Calculated properties

1. La₃ONS₂ (C2/m, no. 12): r2SCAN meta-GGA specific heat at constant volume at 298 K 0.305 J/(g K)
2. SrVSi₂O₆ (C2/c, no. 15): r2SCAN+U specific heat at constant volume at 298 K 0.581 J/(g K)
3. BiF₃ (Pnma, no. 62): r2SCAN meta-GGA specific heat at constant volume at 298 K 0.341 J/(g K)
4. MgInCrO4 (P4122): r2SCAN+U specific heat at constant volume at 298 K 0.512 J/(g K)